Simulation summary

Q: What does PBEsol on r2SCAN+rVV10 geometries give for a free-standing (110) film of 8 cation layers cut from monoclinic (P21/c) HfO2 (with 3 × (O replaced by NH) on each face per 38 Å² cell) (remark: not checked against measurements; sensitive to the arrangement of H)?
A: The magnitude of the difference between its faces' vacuum levels is 0.01 eV.

Q: What does HSE06 on r2SCAN+rVV10 geometries give for an M-phase (P21/c) ZrO2 (110) film with 8 layers of metal ions and vacuum on both sides (with 3 × (O replaced by NH) on each face per 39 Å² cell) (remark: not checked against measurements; sensitive to the arrangement of H)?
A: The magnitude of the difference between its faces' vacuum levels is 0.00 eV and the change in ionisation energy from the bare film (from the bulk band edge, mean of both faces) is -0.72 eV.